Computed values

At the LAK with a full core hole on r²SCAN geometries level, an O atom (neighbours Ga at 1.83 Å (which has 4 O), Ga at 1.85 Å (4 O), Ga at 1.86 Å (5 O); 2.79 Å from the defect) at an O vacancy (charge +2; the missing O was bonded to 2 Ga; nearest metals Ga at 2.5 Å, Ga at 2.9 Å, Ga at 3.2 Å, Ga at 3.4 Å and Ga at 3.6 Å) in a-Ga2O3 (1 eV broadening, energies calibrated against the measured ZnO peak) (remark: not checked against measurements; a learned potential made the glass; includes a lasting rearrangement of the glass) shows a peak cross-section of the O K-edge absorption (1st of 3 peaks) of 1.50 Mb, a peak cross-section of the O K-edge absorption (2nd of 3 peaks) of 0.96 Mb and a peak cross-section of the O K-edge absorption (3rd of 3 peaks) of 0.69 Mb.
At the HSE06 level, a N vacancy defect adjacent to a Ge-on-Al substitution in wurtzite aluminium nitride (charge -3, spin 1/2, about Cs symmetry, nucleus: Al with 3 N at 1.91 to 1.92 Å and 1 Ge at 2.37 Å, 2.37 Å from the atom with the most spin) shows a quadrupole coupling eQVzz/h of ²⁷Al of -4.73 MHz, a field-gradient asymmetry η of 0.34, a net spin on the atom (in its Voronoi cell) of 0.029 electrons, a net s spin on the atom (in its PAW sphere) of -0.002 electrons, a net p spin on the atom (in its PAW sphere) of -0.001 electrons and a net d spin on the atom (in its PAW sphere) of 0.004 electrons.
According to r2SCAN, an O atom (bonded to 3 In and 1 Ga; 3.49 Å from the defect) at an O vacancy holding one H (charge -1; as H on metal; the missing O was bonded to 2 In and 2 Ga; nearest metals In at 1.6 Å, In at 2.0 Å, Ga at 2.2 Å, Ga at 3.0 Å and Ga at 3.3 Å) in amorphous In-Ga-O with In:Ga = 2:1 (remark: such values missed their lab check; a learned potential made the glass; it may ionize in a larger cell; metals trap two of the electrons, and in HSE06 such forms are almost never as stable as charge +1; includes a lasting rearrangement of the glass) has a quadrupole coupling C_Q of ¹⁷O of -2.48 MHz and a field-gradient asymmetry η of 0.17.
According to r²SCAN+rVV10, a vacancy of O at the 180° domain wall on (110) in tetragonal PbTiO3 (with a and b clamped to SrTiO3, charge +2, defect at (0.5, 0.5, 0) of the non-polar parent's cell, one defect per 91 Å² of wall) (remark: not checked against measurements; uncorrected for its images' field, which can attract the wall) has a barrier for the wall to step through the defect (easier direction) of 0.027 eV, a barrier for the wall to step through the defect (harder direction) of 0.028 eV, a highest overall climb for the wall to pass the defect (easier direction) of 0.614 eV and a highest overall climb for the wall to pass the defect (harder direction) of 0.615 eV.
At the r²SCAN ΔSCF on r²SCAN+rVV10 geometries level, an O atom (in C4O4W; bonded to C, and to 3 W of the surface) of the adsorbed product of the step W(CO)5* → W(CO)4* + CO* (earlier: W(CO)6 dissociates at its bond to CO) on clean W(110) surface (areal coverage of 0.88 per square nanometer) (remark: its lab check passed, but had no case like this; the product may have lower forms) shows a core-level O 1s binding energy (from the Fermi level, calibrated to one measured line) of 531.75 eV.
According to binary-encounter-Bethe (BEB) theory on G0W0 levels//ωB97X-D3(BJ), gaseous MoI4 (name: molybdenum tetraiodide) (remark: not checked against measurements) has a peak total electron-impact ionization cross section of 27.7 Å² and an electron energy at the peak of the ionization cross section of 54 eV.
At the HSE06 on r²SCAN+rVV10 geometries level, a bilayer of GaSe-type Ga2SSe (S-Ga-Ga-Se from the bottom) on H-MoTe2 in AbA CbbC stacking (stacking order: bottom → top, anions: uppercase, in-plane lattices: strained to match) (remark: not checked against measurements) shows a computed band gap of 1.3 eV.
At the r²SCAN ΔSCF on r²SCAN+rVV10 geometries level, a surface Rh atom (bonded to H and 9 Rh; level with the adsorbate-free surface's top heavy atom) beside the adsorbed product of the step Pt(MeCp)Me3 → Pt(MeCp)Me2* + Me* on clean Rh(111) surface (areal coverage of 1.01 per square nanometer) (remark: its lab check passed, but had no case like this; the product may have lower forms) shows a core-level Rh 3d5/2 binding energy (from the Fermi level, calibrated to one measured line) of 306.92 eV, a core-level Rh 3d5/2 binding-energy shift (relative to the substrate's own line) of -0.29 eV, an initial-state part of the Rh 3d5/2 shift (relative to the substrate's own line) of -0.40 eV and a final-state (screening) part of the Rh 3d5/2 shift (relative to the substrate's own line) of 0.11 eV.
According to HSE06 on r²SCAN geometries, an In atom (bonded to 6 O; 3.61 Å from the defect) at interstitial H (charge -1; as H on metal; nearest metals Ga at 1.8 Å, In at 1.9 Å, In at 3.0 Å, In at 3.6 Å and In at 3.7 Å) in amorphous In-Ga-O with In:Ga = 1:1 (remark: such values missed their lab check, which had only other elements; a learned potential made the glass; usually not the lowest form at this charge; includes a lasting rearrangement of the glass) has a quadrupole coupling C_Q of ¹¹⁵In of 254 MHz.
According to LAK on r²SCAN geometries, an O atom (bonded to 1 In and 3 Zn; 3.21 Å from the defect) at an O vacancy (charge +2; the missing O was bonded to 4 Zn; nearest metals Zn at 1.7 Å, Zn at 2.4 Å, Zn at 2.7 Å, Zn at 2.9 Å and In at 3.1 Å) in amorphous In-Zn-O with In:Zn = 1:5 (remark: such values missed their lab check; a learned potential made the glass; includes a lasting rearrangement of the glass) has a quadrupole coupling C_Q of ¹⁷O of 2.41 MHz.
At the harmonic transition-state theory on RPBE//rev-vdW-DF2 level, the elementary step AlCl3(ads) + CuCl(ads) → AlCl4(ads) + Cu(ads) on θ-CuAl2(101) (Al/Cu termination) shows a log10 of the forward rate constant in s⁻¹ (200 °C, per site at unit coverages) of 4.5, a log10 of the forward rate constant in s⁻¹ (300 °C, per site at unit coverages) of 5.8, a log10 of the forward rate constant in s⁻¹ (400 °C, per site at unit coverages) of 6.8 and a log10 of the backward rate constant in s⁻¹ (300 °C, per site at unit coverages) of 8.7.
At the r2SCAN level, a B-on-Si substitution adjacent to an Al-on-Si substitution in 3C-carborundum in #216 (lowest-energy configuration for each charge state) (remark: the pair may not be bound; not checked against measurements) shows a lowest principal value of the elastic dipole (positive if it expands the crystal) (charge -2, Fermi level at the valence band top) of -3.6 eV, a middle principal value of the elastic dipole (positive if it expands the crystal) (charge -2, Fermi level at the valence band top) of -3.0 eV and a highest principal value of the elastic dipole (positive if it expands the crystal) (charge -2, Fermi level at the valence band top) of -2.4 eV.
According to r²SCAN ΔSCF, the O atom (of those within 4 Å) whose 1s level changes most at an O vacancy (charge +2) in non-crystalline In–Ga–Zn oxide with [In]:[Ga]:[Zn] = 2:1:3 (remark: not checked against measurements; a learned potential made the glass; some sites include a lasting rearrangement of the glass) has a scatter (1σ) of the core-level O 1s binding-energy shift (over 30 sites) of 0.41 eV.
At the HSE06 level, interstitial H near the Si4O5N2/Si(001) interface (0.0 Å inside a-Si4O5N2 from interface 1, Si coordination number 1 (q = +1) and 1 (q = -1)) (remark: one site in one model; includes a wider rearrangement of the stack; its rebonding leaves an atom further out short of a bond; this method missed its lab check) shows a transition level above valence band of Si (+1/0) of 0.42 eV, a transition level below conduction band of Si (+1/0) of 0.70 eV, a transition level above valence band of amorphous Si4O5N2 (+1/0) of 2.91 eV and a transition level below conduction band of amorphous Si4O5N2 (+1/0) of 3.09 eV.
At the r²SCAN ΔSCF on r²SCAN+rVV10 geometries level, a Si atom (in C5H14OSbSeSi; bonded to 3 C and Se) of the adsorbed product of the step O-Sb(OEt)2* + Se(SiMe3)2 → O-Sb(OEt)(Se(SiMe3))* + SiMe3(OEt) (earlier: Sb(OEt)3 binds at O-H and loses OEt as EtOH) on α-cristobalite SiO2(101) with 4.9 Q³ silanols/nm² (areal coverage of 0.61 per square nanometer) (remark: not checked against measurements; the product may have lower forms) shows an initial-state part of the Si 2p3/2 shift (relative to Si bonded to 3 C and Se in gaseous Se(SiMe3)2) of 0.55 eV.
According to BEEF-vdW on rev-vdW-DF2 geometries, an ordered monolayer of the amine C6H7N (R-NH2 → RNH2*, R = phenyl) on bare RuAl(110) (3.19 molecules per nm², 2 per cell) (remark: not checked against measurements; r2SCAN+rVV10's magnetism here may be an artefact) has a work function of the uncoated surface of 4.91 eV.
At the HSE06 level, a La-on-Zr substitution adjacent to a Hf-on-Zr substitution in baddeleyite (zirconium(IV) oxide) (charge 0, spin 1/2, about C1 symmetry, nucleus: Zr with 7 O at 2.03 to 2.33 Å, 3.9 Å from the atom with the most spin) (remark: a lower, rearranged state exists; the isotropic part is numerically unsure by about 3 MHz; the isotropic part lacks core polarization) shows an isotropic ⁹¹Zr hyperfine coupling a of -5.05 MHz.
According to DD-PBE0 on HSE06 geometries, an O interstitial adjacent to a Hf-on-La substitution in hexagonal lanthanum sesquioxide in #164 (charge 0, spin 1/2, about Cs symmetry, nucleus: O with 1 Hf at 2.02 Å, 1 O at 2.13 Å and 2 La at 2.47 Å, part of the defect, 2.13 Å from the atom with the most spin) (remark: this charge is never the stable one) has an isotropic ¹⁷O hyperfine coupling a of -74.9 MHz, an axial ¹⁷O hyperfine coupling b (A∥ = a + 2b) of -73.3 MHz, a quadrupole coupling eQVzz/h of ¹⁷O of -7.95 MHz and a net spin on the atom (in its Voronoi cell) of 0.464 electrons.
According to HSE06-D3(BJ)//r²SCAN+rVV10, the etch step (*Br)2(*PH)GaBr → the surface without it + GaBr3(g) (GaBr3 leaving; once the site has reacted with 3 HBr) on bare GaP(110) (1.25 nm² cell) (remark: not checked against measurements) has a reaction energy (to the separated products) of 1.84 eV.
According to r²SCAN+rVV10, an adsorbed manganese cluster of 5 atoms on single-layer MoTe2 (unreacted with the surface) (remark: this method missed its lab check; rests on an intact structure that is metastable against reacting with the surface; its magnetic state differs between methods; the flat form isn't level) has an energy of the heaped or upright form less the flat-lying form of -0.35 eV.
According to HSE06, an Al_Si substitution at a Si dangling bond backed by two C and one N, near the interface of nitridated SiO2 on 4H-SiC(11-20) (0.7 Å deep in the 4H-SiC, measured from interface 2) (remark: one site in one model; a hybrid's energy for a metal is a doubtful reference; not checked against measurements) has a passivation reaction energy (negative if exothermic) exchanging atoms with fcc Al and Si (Fermi level at mid-gap of 4H-SiC) of -1.13 eV.
According to r2SCAN, a Ca-on-Ta substitution in hexagonal AlTa2C in #194 has a magnetic moment of Ca of 0 μB, a relaxation volume of 9.0 Å³, a shortest Ca-C distance of 2.36 Å and a shortest Ca-Al distance of 2.84 Å.
According to PBEsol ΔSCF on r²SCAN+rVV10 geometries, a surface Hf atom (bonded to 6 O, and to Cl of the adsorbate; 1.1 Å below the adsorbate-free surface's top heavy atom; one of 2 alike) beside intact adsorbed SiCl4 on HfO2(001) (monoclinic, clean surface) (areal coverage of 0.95 per square nanometer) (remark: its lab check passed, but had no case like this; the surface is metastable, as it has a lower form; at best metastable, as a reacted form is lower; less sure for a transition metal in a compound) has a core-level Hf 4f7/2 binding-energy shift (relative to the substrate's own line) of 0.16 eV.
At the PBEsol level, CdTe in F-43m (in compression along [111], other stresses relaxed) shows a true compressive stress (at 0.8% compressive strain) of 0.41 GPa, a true compressive stress (at 2% compressive strain) of 1.03 GPa, a true compressive stress (at 4% compressive strain) of 1.98 GPa, a true compressive stress (at 6% compressive strain) of 2.87 GPa, a true compressive stress (at 8% compressive strain) of 3.71 GPa and a true compressive stress (at 10% compressive strain) of 4.50 GPa.